First-principles data

1. hydroxylated m-HfO2(001) at a bridging OH coverage of 7.6 nm⁻², Cl atom (in Cl2Hf; bonded to Hf) of the adsorbed product of the step O-H* + O-HfCl3* → (O)2HfCl2* + HCl (earlier: HfCl4 binds at O-H and loses Cl as HCl), coverage 0.95 per nm²: HSE06 ΔSCF on r2SCAN+rVV10 geometries (remark: its lab check passed, but had no case like this; the product may have lower forms) Cl 2p3/2 BE (vs. E_vac of the adsorbate-free surface, one-point calibration to experiment) 203.78 eV